Simulation summary

When thermal ALD of Ti5Si3 on Si/Ti-terminated Ti5Si3(0001) from TiCpCl3, then SiH4 (doses: 10 Pa for 2 s then 100 Pa for 10 s, with 5 s purges) is calculated with a mean-field microkinetic model on RPBE//rev-vdW-DF2 (worse than guessing on published processes) (remark: this model missed its lab check; the model has no sink for the precursor's carbon, so any that stays limits growth; no growth of Ti5Si3, with solid SiC favoured; that may be false, as this functional puts deposition too far uphill), the net growth per cycle of silicon at a deposition temperature of 300 °C is 0.00 atoms/nm², the net growth per cycle of titanium at a deposition temperature of 300 °C is 0.00 atoms/nm², the net growth per cycle of silicon at a deposition temperature of 400 °C is 0.00 atoms/nm² and the net growth per cycle of titanium at a deposition temperature of 400 °C is 0.00 atoms/nm².